Calculated properties

Crystal; System; Method; Remark; Result
Ru(0001), with a quarter layer of O in hcp hollows (2×2); "C atom (bonded to 3 H and C; C-C 1.53 Å; one of 3 alike) of intact adsorbed Hf(NEtMe)4, coverage 0.57 per nm²"; r2SCAN ΔSCF on r2SCAN+rVV10 geometries; not checked against measurements; initial-state part of the C 1s shift (relative to C bonded to 3 H and C in gaseous Hf(NEtMe)4, after adding the adsorbate-free surface's work function) 1.70 eV
wurtzite gallium(III) nitride; manganese at the gallium position next to cadmium at the gallium position, charge -1, spin 2, about Cs symmetry, nucleus: Ga with 4 N at 1.91 to 1.95 Å, 3.21 Å from the atom with the most spin, mean of 2 alike; PBEsol on HSE06 geometries; -; "quadrupole coupling eQVzz/h of ⁶⁹Ga -11.2 MHz; net spin on the atom (in its Voronoi cell) 0.010 electrons"
Al(CH3CH(CH2)CH3)3/RuAl(110) (Al/Ru-terminated); -; rev-vdW-DF2; -; "longest C-C bond length within the adsorbate 1.55 Å; longest C-H bond length within the adsorbate 1.15 Å"
amorphous Si3N4 surface with 4.3 F/nm² and 4.3 NH/nm²; etch step (*N)2(*NH)SiF + H2O(g) → (*N)(*NH)SiF(OH) + *NH (H2O breaking the Si-N back bond (to *N)), attack on the 1.84 Å bond of the Si with pre-reaction bonds to F (1.59 Å) and N (1.69, 1.80, 1.84 Å), in a cell of 1.16 nm²; rev-vdW-DF2//r2SCAN+rVV10; "not checked against measurements; one patch of a glass that a learned potential made; one site of one small amorphous model; the surface is metastable, as it has a lower form"; adsorption energy before reaction (negative if bound) -0.58 eV
OH/H-terminated Si(100)-(2×1) (one of each per dimer, all OH on the same side of the dimer row); band of the antisymmetric Mo-O stretch of O bonded to Mo (one mode per cell) at the reacting site after the step O-H* + O-MoO2Cl* → (O)2MoO2* + HCl (earlier: MoO2Cl2 binds at O-H and loses Cl as HCl), computational cell 1.2 nm² in area; GGA-PBEsol; the product may have lower forms; mean length of the stretching bonds 1.707 Å
SiMe3(NHSiMe3) adsorbed on fluorinated rutile TiO2(110), with 5.2 terminal F and 5.2 bridging F per nm²; coverage 0.87 per nm², intact; r2SCAN+rVV10; "the gap nearly closes, so it's sensitive to the cell and method; the surface is metastable, as it has a lower form; at best metastable, as a reacted form is lower in r2SCAN+rVV10"; "shortest nonbonded distance from adsorbate H to surface Ti 3.36 Å; largest change in Si-N bond length on adsorption 0.020 Å"
O interstitial near the amorphous Al2O3/bixbyite In2O3(001) interface; 2.7 Å into the amorphous Al2O3 from interface 2, bonded to 1 Al + 1 In + 1 O at charge +2, bonded to 3 Al at charge -2; TASK; "one site in one model; not converged with the cell's size; its depth differs with its charge; the same calculation in HSE06 missed its lab check"; effective correlation energy U (charge +1) -0.37 eV
Si3Ge in the P-4m2 structure with 6.25% substitution of Ge by V (7.5×10²⁰ cm⁻³); ordered alloy, neutral dopants in a periodic supercell, undoped r2SCAN lattice parameters, without SOC; LAK on r2SCAN geometries; not checked against measurements; "calculated mean energy of the majority-spin impurity band in the gap (above the valence band edge) 0.54 eV; calculated bottom of the majority-spin impurity band in the gap (above the valence band edge) 0.39 eV; calculated top of the majority-spin impurity band in the gap (above the valence band edge) 0.63 eV; filling of the majority-spin impurity band in the gap 0.0 %; share on V of the majority-spin impurity band in the gap 83 %; share on V's neighbors of the majority-spin impurity band in the gap 3 %"